formula, space group, method, result
CoNi14Cu, Amm2, r²SCAN, absolute value of the nuclear quadrupole coupling constant of copper 6.55 MHz; highest zero-field quadrupole resonance frequency of the Cu nuclei 3.46 MHz
BClEuF4, Pmn21, r²SCAN, absolute value of the nuclear quadrupole coupling constant of boron 0.232 MHz; highest zero-field quadrupole resonance frequency of the B nuclei 0.126 MHz; EFG V_zz (Cl) 0.88 ×10²¹ V/m²; asymmetry parameter η of the Cl EFG tensor 0.44; absolute value of the nuclear quadrupole coupling constant of chlorine 1.74 MHz; highest zero-field quadrupole resonance frequency of the Cl nuclei 0.895 MHz